Simulation summary

| compound | space group | functional | remark | calculated E_gap [eV] |
|---|---|---|---|---|
| Ti4CuAl | #123 | PBEsol | - | 0.00 |
| TiMn2Ga | #225 | LDA (VWN) | doubtful | 0.00 |